Simulation summary

1. MgHgBe₂Te₄ (space group P3m1): DFT (PBEsol) mean electron effective mass 0.12 m_e
2. Cd₄HgZnTe₆ (space group P3m1): DFT (r2SCAN) mean electron effective mass 0.07 m_e
3. In₂Al₃As₄Sb (space group R3m): DFT-LDA mean electron effective mass 0.05 m_e
4. NaSnAs (space group P3m1): LMBJ mean electron effective mass 0.28 m_e
5. Cs₂Na₂HgSb₂ (space group R-3m): DFT-LDA mean electron effective mass 0.26 m_e
6. K₂LiAs (space group R3m): DFT-LDA mean electron effective mass 0.14 m_e
7. AuCuSc₂Te₄ (space group I-42m): v2-sregTM mean electron effective mass 0.46 m_e
8. Sc4InAl2N7 (space group R3m): DFT (PBEsol) mean electron effective mass 0.45 m_e
9. K2NaAlF6 (space group Fm-3m): DFT (PBEsol) mean electron effective mass 0.53 m_e
10. half-Heusler NbIrGe (space group F-43m): WC mean electron effective mass 0.22 m_e
11. LaIn2O4I (space group P4/mmm): r²SCAN+D3(BJ)-ATM (remark: doubtful) mean electron effective mass 0.15 m_e
12. CsRb3AuICl2 (space group Pm): TM (remark: doubtful) mean electron effective mass 0.76 m_e